DFT results

1. alpha-quartz SiO2 [P3221], B on Si's site next to F on O's site, charge -1, spin 1/2, about C1 symmetry, nucleus: O with 2 Si at 1.60 to 1.65 Å, 1.65 Å from the atom with the most spin, the higher in isotropic coupling's size of 2 such: DFT-HSE06 (remark: this charge is never the stable one) l = 1 component of the spin population in the atom's PAW sphere 0.023 electrons